DFT results

WNbS4 (P2/m) | GFN1-xTB (tight binding) (remark: without LO-TO splitting) | top optical phonon: 398 cm⁻¹